Calculated properties

NaAuSe<sub>2</sub> (space group P2<sub>1</sub>/c, no. 14), (010) surface, thickness t = 8.4 Å by HSE06 -> calculated minimum direct energy gap 0.845 eV
Cu<sub>4</sub>PbGeS<sub>4</sub>Se<sub>2</sub> (space group Cm, no. 8) by PET-OMat-S (machine-learned potential) -> isotropic shear modulus μ (Hill approximation) 21.88 GPa, Hill Young's modulus E<sub>H</sub> 58.61 GPa, ω<sub>max</sub>(Γ) of the simulation cell 317.3 cm-1, formation energy referenced to the Imm2 phases of Cu<sub>2</sub>GeS<sub>2</sub>Se and Cu<sub>2</sub>PbS<sub>2</sub>Se 11.24 meV per atom, Poisson's ratio (Hill) 0.339, polycrystalline longitudinal elastic wave velocity v<sub>l</sub> 4.096 km/s
ZrS2I2 (space group C2/m), neutral I-on-S antisite (site 1 of 2), 30-atom cell, from the pure elements by LDA (remark: doubtful: it includes the strain energy of another functional's geometry) -> ΔE<sub>f</sub> 0.65 eV
Zr<sub>3</sub>C, (11-20) surface slab, ca. 8 Å thick, outermost zirconium exchanged for tantalum by vdW-DF3-opt2 -> average DOS within approximately ±0.2 eV of the Fermi level 1.175 states/eV per atom